Compound & Space group & Method & Remark & Formation enthalpy [eV per atom] \\
\hline
Cs2PbSe2O8 & R-3m, rhombohedral & WC & doubtful: it includes the strain energy of another functional's geometry & -1.21 \\
Ca2MgRh2 & Immm, orthorhombic & PBEsol & - & -0.36 \\